TlAs (space group C2/m)
functional: HSE06
theoretical energy band gap: 0.00 eV